InSb3Se3Te3 [P1], neutral antisite selenium on the antimony sublattice (site 3 of 3), 30-atom host supercell by PBE+D3(BJ) → mean outward shift of the defect site's first shell of neighbours 0.054 Å, largest shift of a host atom 0.274 Å
L10 PtPd [P4/mmm], neutral Pd vacancy, under -0.5% of biaxial strain in the (001) plane, 32-atom cell by DFT (PBEsol) → mean outward shift of the defect site's first shell of neighbours -0.056 Å, largest shift of a host atom 0.082 Å
AlGaIn2N4 [Cm], neutral vacancy on the aluminum sublattice, 32-atom host supercell by DFT (PBE) → mean outward shift of the defect site's first shell of neighbours 0.356 Å, largest shift of a host atom 0.472 Å
Al2RhRu [P4/mmm], neutral vacancy on the ruthenium sublattice, 32-atom host supercell by DFT (PBEsol) → mean outward shift of the defect site's first shell of neighbours -0.001 Å, largest shift of a host atom 0.030 Å
tetragonal bismuth oxybromide, neutral vacancy on the bismuth sublattice, 24-atom host supercell by rVV10 → mean outward shift of the defect site's first shell of neighbours 0.233 Å, largest shift of a host atom 0.234 Å
TaHfC2 [P-6m2], neutral C vacancy (next to 2 Hf and 3 Ta), 32-atom cell by DFT (PBE) → mean outward shift of the defect site's first shell of neighbours 0.030 Å, largest shift of a host atom 0.060 Å
zinc-blende gallium antimonide [F-43m], neutral antisite gallium on the antimony sublattice, 32-atom host supercell by DFT (PBE) → mean outward shift of the defect site's first shell of neighbours -0.175 Å, largest shift of a host atom 0.175 Å
orthorhombic magnesium silicon nitride, neutral vacancy on the silicon sublattice, 32-atom host supercell by DFT (PBEsol) → mean outward shift of the defect site's first shell of neighbours 0.226 Å, largest shift of a host atom 0.289 Å
Pt3InAgO8 [R3m], neutral vacancy on the oxygen sublattice (site 2 of 4), 26-atom host supercell by DFT (PBEsol) → mean outward shift of the defect site's first shell of neighbours -0.060 Å, largest shift of a host atom 0.064 Å
SrZn2Sb2 [P-3m1], neutral Sr-on-Zn antisite, 30-atom cell by DFT (PBEsol) → mean outward shift of the defect site's first shell of neighbours 0.280 Å, largest shift of a host atom 0.283 Å
GaAl2InO6 [R3], neutral vacancy on the aluminum sublattice (site 2 of 2), 40-atom host supercell by DFT (r2SCAN) → mean outward shift of the defect site's first shell of neighbours 0.204 Å, largest shift of a host atom 0.444 Å
ScSbSeTe2 [R3m], neutral antisite antimony on the tellurium sublattice (next to 3 Sb), 35-atom supercell, -1% in-plane biaxial strain, (0001)-oriented in the ordered crystal's frame by DFT (PBEsol) → mean outward shift of the defect site's first shell of neighbours -0.159 Å, largest shift of a host atom 0.163 Å